RaYMn2O5 (P4/mmm) by DFT (r2SCAN) → largest atomic moment 3.58 μB, magnetisation 0.00 T, size of the spin polarisation at Fermi level 0.0 %, lead of parallel spins over the best other order -117 meV per magnetic atom
NOI (#62) by hybrid DFT (HSE06) → calculated band gap 1.81 eV